Computed values

Formula & Space group & Theory & CIE 1976 lightness & CIE a* & Yellowness (b*) & Colour coordinate C* (CIELAB) \\
\hline
HfZrPt4Al2 & P-6m2 & r2SCAN meta-GGA & 67 & 6 & -11 & 12 \\
Zr2PS & R3m & r2SCAN meta-GGA & 80 & -2 & 18 & 19 \\
NbRh6Pt2 & C2/m & r2SCAN meta-GGA & 88 & 0.00 & 2 & 2 \\
Au7Sb3 & Immm & r2SCAN meta-GGA & 91 & 0.00 & 2 & 2 \\